Calculations on W on Al's site in wurtzite AlN (P63mc) (charge +2, spin 1/2, about Cs symmetry, nucleus: Al with 4 N at 1.85 to 1.99 Å, 3.05 Å from the atom with the most spin, mean of 2 alike) with hybrid DFT (HSE06) yield a quadrupole coupling eQVzz/h of ²⁷Al of 12.1 MHz, a field-gradient asymmetry η of 0.39, a net spin on the atom (in its Voronoi cell) of 0.003 electrons, a net s spin on the atom (in its PAW sphere) of 0.001 electrons and a net p spin on the atom (in its PAW sphere) of 0.001 electrons.
Calculations on C on Al's site next to Ge on Al's site in alpha-Al2O3 (R-3c) (charge -1, spin 1/2, about C3 symmetry, nucleus: Al with 6 O at 1.84 to 2.00 Å, 4.4 Å from the atom with the most spin, mean of 3 alike) with PBEsol on HSE06 geometries (remark: this charge is never the stable one) yield a quadrupole coupling eQVzz/h of ²⁷Al of 3.09 MHz and a net spin on the atom (in its Voronoi cell) of 0.003 electrons.